| Crystal | Method | Result |
|---|---|---|
| a Σ3(111) grain boundary in Ir with Si for its roomy atom and Si for its tight atom, in a 2-fold cell | PET-MAD (a learned potential) | segregation energy per defect -0.563 eV; boundary energy -1.31 J/m²; excess volume 1.80 Å |
| Σ3(111) GB in Mo with interstitial O at site 1 in a 2× supercell | r2SCAN meta-GGA | segregation energy per defect -2.65 eV; boundary energy 0.83 J/m²; excess volume 0.395 Å; specific resistance 0.7701 fΩ m² |
| Σ19(331) grain boundary in Rh, second form, with H in hole 2 and Si for its tight atom | PET-MAD (a learned potential) | segregation energy per defect -0.364 eV; excess volume 1.19 Å |
| Σ17(410) grain boundary in Cu with its roomy atom taken out, in a 2-fold cell | PET-MAD (a learned potential) | segregation energy per defect 0.0361 eV; boundary energy 1.33 J/m²; excess volume 0.504 Å |
| a Σ13(320) grain boundary in Mo with S in hole 1 and S for its roomy atom and S for its tight atom | PET-MAD (a learned potential) | segregation energy per defect -2.13 eV; excess volume 1.16 Å |
| (10-13) grain boundary in Ru with S for its roomy atom and its tight atom taken out, in a 2-fold cell | PET-MAD (a learned potential) | segregation energy per defect -0.232 eV; excess volume 0.552 Å |
| a Σ3(111) grain boundary in Cu with O in hole 2 and its roomy atom taken out, in a 3-fold cell | PET-MAD (a learned potential) | segregation energy per defect -0.316 eV; boundary energy 0.556 J/m²; excess volume 0.730 Å |
| Σ17(223) grain boundary in Cu with substitutional S at the loose site | PET-MAD (a learned potential) | segregation energy per defect 0.0576 eV; boundary energy 0.748 J/m²; excess volume 0.778 Å |
| Rh Σ3(111) with substitutional F at one expanded and one compressed GB site in a cell of 2 times the boundary area | PET-MAD (a learned potential) | segregation energy per defect -1.47 eV; boundary energy -3.71 J/m²; excess volume 2.04 Å |
| a (11-22) grain boundary in Ru with C in hole 1 and O for its roomy atom | PET-MAD (a learned potential) | segregation energy per defect -0.438 eV; excess volume 0.748 Å |
| a Σ11(113) grain boundary in Rh with H in hole 1 and H in hole 2 | PET-MAD (a learned potential) | segregation energy per defect -0.133 eV; boundary energy 0.0720 J/m²; excess volume 0.422 Å |
| Cu Σ17(530) GB with interstitial C at site 2 and substitutional O at the small-volume site | PET-MAD (a learned potential) | segregation energy per defect -0.803 eV; boundary energy 0.215 J/m²; excess volume 0.512 Å |